Calculated properties

LaCd₄ [I4/mmm]
functional: PET-OMAD-S (machine-learned potential)
cell volume per atom: 24.9 Å3/atom